Task: estimate the MACE-MPA-0 (machine-learned potential) result for the (0001) surface of trigonal Te (P3221) (15.9 Å film) (remark: doubtful).
Answer: surface energy 0.26 J m-2

Task: estimate the DFT (PBE) result for the epsilon-Au₃In(100) surface (9.4 Å slab) (remark: doubtful: it includes the strain energy of another functional's geometry).
Answer: surface energy 0.71 J m-2

Q: What does DFT (PBEsol) give for the MgCuZnO₃(112̄0) surface (P3m1, trigonal) (4.8 Å slab)?
A: The surface energy is 1.08 J m-2.

Task: estimate the DFT (PBE) result for the CaMgGe(110) surface (F4̄3m, cubic) (4.8 Å slab).
Answer: surface energy 0.63 J m-2

Task: estimate the PW91 result for the Mg₂AsI(112̄0) surface (R3m, rhombohedral) (6.7 Å slab) (remark: doubtful: it includes the strain energy of another functional's geometry).
Answer: surface energy 0.32 J m-2

Q: What does DFT (PBEsol) give for the (110) surface of CoNiCu (I4mm) (7.0 Å film)?
A: The surface energy is 2.48 J m-2.

Q: What does DFT (PBE) give for the Fe₂PtPd(110) surface (Pmmm, orthorhombic) (8.7 Å slab) (remark: doubtful: it includes the strain energy of another functional's geometry)?
A: The surface energy is 1.70 J m-2.

Task: estimate the SevenNet-0 (machine-learned potential) result for the wurtzite indium(III) antimonide(101̄0) surface (P6₃mc, hexagonal) (11.9 Å slab).
Answer: surface energy 0.29 J m-2

Q: What does DFT (PBE) give for the (110) surface of CsCl-type MgRh (Pm-3m) (10.9 Å film) (remark: doubtful: it includes the strain energy of another functional's geometry)?
A: The surface energy is 1.50 J m-2.

Task: estimate the PET-MAD-S 1.6 (machine-learned potential) result for the RuIr(100) surface (C2/m, monoclinic) (8.8 Å slab).
Answer: surface energy 2.49 J m-2

Q: What does r2SCAN meta-GGA give for the (112̄0) surface plane of strontium subnitride (Sr₂N) (R3̄m, rhombohedral) (9.5 Å slab) (remark: doubtful: it includes the strain energy of another functional's geometry)?
A: The surface energy is 0.69 J m-2.

Task: estimate the PET-OMat-S (machine-learned potential) result for the VTaO₄(100) surface (Cmmm, orthorhombic) (6.6 Å slab).
Answer: surface energy 1.19 J m-2

Task: estimate the RPBE result for the InBP₂(112̄0) surface (R3m, rhombohedral) (7.4 Å slab) (remark: doubtful: it includes the strain energy of another functional's geometry).
Answer: surface energy -0.07 J m-2

Q: What does DFT (PBE) give for the M'-yttrium tantalate(010) surface (P2/c, monoclinic) (10.8 Å slab) (remark: doubtful: it includes the strain energy of another functional's geometry)?
A: The surface energy is 0.63 J m-2.

Task: estimate the r2SCAN+D3(BJ) result for the Cd₃Zn₂S₅(010) surface (Cm, monoclinic) (6.0 Å slab) (remark: doubtful: it includes the strain energy of another functional's geometry).
Answer: surface energy 0.62 J m-2

Q: What does MEAM (force field) give for the Fe₂Ni(101̄0) surface (P3̄m1, trigonal) (10.1 Å slab)?
A: The surface energy is 2.35 J m-2.

Q: What does LDA+U give for the (001) surface of tetragonal scheelite BiVO4 (I41/a) (5.8 Å film)?
A: The surface energy is 0.68 J m-2.

Q: What does MACE-MPA-0 (machine-learned potential) give for the Ru₃Co(001) surface (C2/m, monoclinic) (13.7 Å slab)?
A: The surface energy is 2.61 J m-2.

Q: What does DFT (PBE) give for the Pt₂Ga₃(0001) surface (P3̄m1, trigonal) (10.5 Å slab) (remark: doubtful: it includes the strain energy of another functional's geometry)?
A: The surface energy is 0.99 J m-2.

Q: What does DFT-LDA give for the In₄AlP₃As₂(010) surface (Cm, monoclinic) (6.2 Å slab) (remark: doubtful: it includes the strain energy of another functional's geometry)?
A: The surface energy is 0.85 J m-2.

Q: What does rigid-ion Morse (force field) give for the MnNiO₂(110) surface (P4/mmm, tetragonal) (4.4 Å slab) (remark: not the ground state)?
A: The surface energy is 0.98 J m-2.

Q: What does DFT (PBE) give for the (11-20) surface of TiSiC2 (R3m) (8.0 Å film)?
A: The surface energy is 1.91 J m-2.

Task: estimate the DFT (PBEsol) result for the (010) surface of MgCdZn2Te4 (Cm) (11.0 Å film).
Answer: surface energy 0.31 J m-2

Task: estimate the DFT (PBEsol) result for the AuCuSb₂(101̄0) surface (P3̄m1, trigonal) (14.8 Å slab).
Answer: surface energy 0.55 J m-2

Q: What does DFT (PBE) give for the (110) surface of zinc-blende GaBi (F-43m) (9.0 Å film) (remark: doubtful: it includes the strain energy of another functional's geometry)?
A: The surface energy is 0.31 J m-2.

Q: What does DFT-LDA give for the (100) surface of LiBGeO4 (I-4) (9.1 Å film) (remark: doubtful: it includes the strain energy of another functional's geometry)?
A: The surface energy is 1.56 J m-2.

Q: What does DFT (PBE) give for the Be₃HgS₂Se₂(112̄0) surface (R3m, rhombohedral) (9.1 Å slab) (remark: doubtful: it includes the strain energy of another functional's geometry)?
A: The surface energy is 0.12 J m-2.

Q: What does DFT (PBE) give for the (10-10) surface of Ta2NbN3 (P-62c) (13.6 Å film)?
A: The surface energy is 3.02 J m-2.

Q: What does PET-OMat-S (machine-learned potential) give for the (010) surface of Ni2GaAs (Pmc21) (5.7 Å film)?
A: The surface energy is 1.24 J m-2.

Q: What does DFT-LDA give for the rock-salt scandium mononitride(001) surface (Fm3̄m, cubic) (11.2 Å slab) (remark: doubtful: it includes the strain energy of another functional's geometry)?
A: The surface energy is 1.53 J m-2.

Task: estimate the DFT (PBE) result for the Ni₂GeSi(010) surface (P2₁/m, monoclinic) (5.1 Å slab).
Answer: surface energy 1.53 J m-2

Task: estimate the DFT-LDA result for the Cu₂Zn(100) surface (C2/m, monoclinic) (11.8 Å slab) (remark: doubtful: it includes the strain energy of another functional's geometry).
Answer: surface energy 1.73 J m-2